DFT results

Crystal	Case	Functional	Remark	Result
an As vacancy near the interface of pseudomorphic In0.5Ga0.5P on GaAs(001)	7.7 Å into the GaAs from interface 1, at a site bonded to 4 Ga	DFT (r2SCAN)	one site in one model; the same calculation in HSE06 missed its lab check	effective U for charge state +2 -0.24 eV; effective U for charge state +1 0.89 eV; effective U for charge state 0 -0.06 eV
C_i near the SiO$_2$/4H-SiC(1$\bar{1}$00) interface	in amorphous SiO$_2$, 5.1 Å from interface 2, coordinated by 1 O and 1 Si in charge state +2 and by 1 O and 2 Si in charge state -2	DFT (r2SCAN)	one site in one model; includes a wider rearrangement of the stack; its depth differs with its charge; the same calculation in HSE06 missed its lab check	effective U for charge state 0 2.31 eV